First-principles data

clean (0001) surface of cobalt, surface Co atom (bonded to 9 Co, and to 2 C of the adsorbate; 0.1 Å above the adsorbate-free surface's top heavy atom; one of 2 alike) beside intact adsorbed pyrrole, adsorption density 1.19 nm⁻² | r²SCAN+rVV10 | shortest bond length Co-Co: 2.42 Å | longest bond length Co-Co: 2.61 Å | bond length Co-C (to the adsorbate): 2.08 Å